Computed values

LDA run on ordered In0.5Al0.5Se0.5Te0.5 (No. 156), (0001) in-plane biaxial strain of +1.6% (remark: doubtful: the gap is so narrow that the bands may be inverted) finished: average electron effective mass = 0.08 m_e
LDA run on ordered MoSe0.5S1.5 (No. 156), (0001) in-plane biaxial strain of -0.8% finished: average electron effective mass = 0.57 m_e
RPBE+U run on Ca3VO4 (Pm-3m) finished: average electron effective mass = 0.38 m_e
PW91 run on galena (PbS) (Fm-3m) finished: average electron effective mass = 0.15 m_e [measured: electron mass = 0.16 m_e (halite, density-of-states)]
PBE run on ordered Sr0.5Ca0.5HfO3 (No. 123) finished: average electron effective mass = 0.48 m_e
PBE run on lanthanum scandium oxide LaSc3O6 (No. 156) finished: average electron effective mass = 1.20 m_e
GFN1-xTB (tight binding) run on ordered Ge0.25Si0.75 (No. 156), (0001) biaxial strain, ε_∥ = +2.4%, ε_⊥ = 0 finished: average electron effective mass = 0.32 m_e
LDA run on magnesium gallium indium oxide MgGaInO4 (No. 74) finished: average electron effective mass = 0.26 m_e